Simulation summary

TiWS5 (space group Pmn21) | r2SCAN+rVV10 | volumetric mass density 4.91 g/cm3 | crystal binding energy relative to isolated atoms 5.12 eV per atom